Computed values

1. OH-covered wurtzite CoO(0001) (5.7 bridging OH/nm²) as a model for the native oxide on Co, reaction C4H12NOSi* + H* → C4H13NOSi at a full inhibitor layer of bis(dimethylamino)dimethylsilane (bound by SiMe2(NMe2)2 + H* → SiC4H12N* + C2H7N; 2.8 per nm²), 1.40 nm² cell: optB88-vdW//r2SCAN+rVV10 (remark: r2SCAN+rVV10 missed its lab check on layers' densities and losses; the saddle may be that of another motion; this method nearly closes the oxide's gap) energy barrier 1.34 eV
2. amorphous SiO2 surface bearing 4.1 OH groups per nm², dicarbonyl(cyclopentadienyl)(ethyl)ruthenium adsorbed on a full inhibitor layer of bis(dimethylamino)dimethylsilane (bound by SiMe2(NMe2)2 + H* → SiC4H12N* + C2H7N; 2.1 per nm²), 1.45 nm² cell: optB88-vdW//r2SCAN+rVV10 (remark: not checked against measurements; one patch of a glass that a learned potential made; the slab has a lower form) ΔE_ads for the molecularly adsorbed state (negative = stable) -1.02 eV
3. bare TiN(100), dicobalt hexacarbonyl tert-butylacetylene adsorbed on a full inhibitor layer of aniline (bound by aniline → C6H6N* + ½ H2; 4.5 per nm²), less one molecule per cell,, 1.78 nm² cell, gas at 10 Pa: transition-state theory on rev-vdW-DF2//r2SCAN+rVV10 (remark: not checked against measurements; with estimated vibrations) lg θ_eq for molecular adsorption at 250 °C, with no reactions considered -9.0
4. clean c-TaN(100), distorted, inhibitor layer of trimethoxy(propyl)silane (bound by Si(nPr)(OMe)3 → SiC6H15O3* + ½ H2), 1.54 nm² cell: rev-vdW-DF2//r2SCAN+rVV10 (remark: r2SCAN+rVV10 missed its lab check on layers' densities and losses; its electronic state is in doubt) saturated surface coverage, with filling stopped when sites run out or the energy gain per further molecule is more than 1.8 eV below that of the first 1.3 molecules per nm²
5. bare W(110), reaction MoO2(acac)2 → C10H13MoO6* + H* (by C-H scission; MoO2(acac)2 = bis(acetylacetonato)dioxomolybdenum) at a full inhibitor layer of (dimethylamino)trimethylsilane (bound by SiMe3(NMe2) → SiC5H14N* + ½ H2; 2.0 per nm²), less one molecule per cell,, 1.48 nm² cell: rev-vdW-DF2//r2SCAN+rVV10 (remark: not checked against measurements) saddle-point energy relative to the isolated reactants -4.31 eV, activation barrier from the adsorbed state 0.25 eV, shift of the transition-state energy by the inhibitor, inhibited less uninhibited surface, each at its best site 1.11 eV, final-state energy with products adsorbed, relative to reactants at infinite separation -5.12 eV
6. amorphous MoO3 with 4.1 OH per nm² (a model of molybdenum's native oxide), tricarbonyl(trimethylenemethane)ruthenium adsorbed on a full inhibitor layer of aniline (bound by aniline + OH* → C6H6N* + H2O; 2.7 per nm²), 1.46 nm² cell: r2SCAN+rVV10 (remark: one patch of a glass that a learned potential made) shortest adsorbate–surface H–O distance (H of the adsorbate, O of the surface) 2.30 Å, h(Ru) of the precursor above the uppermost heavy atom of the unperturbed layer -1.2 Å, Bader charge of the adsorbate 0.01 e
7. bare Cu(111), reaction Hf(NMe2)4 → C8H23HfN4* + H* (by C-H scission; Hf(NMe2)4 = tetrakis(dimethylamido)hafnium) at a full inhibitor layer of butanoic acid (bound by nPrCOOH → C4H7O2* + ½ H2; 6.1 per nm²), less one molecule per cell,, 1.48 nm² cell: r2SCAN+rVV10 (remark: not checked against measurements; an unconfirmed saddle; the inhibitors move aside, over an unknown barrier) saddle-point energy relative to the isolated reactants 1.65 eV, activation barrier from the adsorbed state 2.27 eV
8. bare Mo(110) surface, MoO2Cl2 adsorbed on a full inhibitor layer of 1-octanethiol (bound by OctSH → C8H17S* + ½ H2; 5.9 per nm²), less one molecule per cell,, 1.54 nm² cell, gas at 10 Pa: transition-state theory on r2SCAN+rVV10 (remark: not checked against measurements; it binds more strongly between the inhibitors; the adsorbed precursor has a lower state, perhaps behind a barrier; the reference layer relaxed to a lower form; with estimated vibrations) lg θ_eq for molecular adsorption at 400 °C, with no reactions considered -7.3